At the r²SCAN molecular dynamics level, one impact of a neutral 25 eV He atom on clean W(100) surface (incident along the normal, on a line that passes 1.36 Å from W at the top and 1.23 Å from W 1.5 Å below the top, slab at 0 K) (remark: not checked against measurements; the slab is thin for this impact; one trajectory, not a mean) shows a final count N_broken of broken slab bonds of 0.00.